DFT results

Compound	Case	Method	Remark	log10 of the uptake rate ratio, TiN(100) versus Si3N4, 150 °C	log10 of the uptake rate ratio, TiN(100) versus Si3N4, 250 °C	log10 of the uptake rate ratio, TiN(100) versus Si3N4, 350 °C
clean TiN(100) versus NH2/NH-terminated amorphous Si3N4 (4.3 and 4.3 nm⁻², respectively)	initial uptake of ZrCl4 after the inhibitor butanethiol (100 Pa; a layer with a one-molecule gap in each cell wherever it stays), partial pressure of the precursor: 10 Pa	transition-state theory on rev-vdW-DF2//r2SCAN+rVV10 (no better than guessing on published processes)	this method missed its lab check on sticking probabilities; first steps on ideal surfaces, not a film's selectivity; one patch of a glass that a learned potential made; the slab has a lower form; this approach missed its lab check on selectivity; uptake on Si3N4 may be too high; uptake on TiN(100) is rough	-17.0	-14.8	-13.2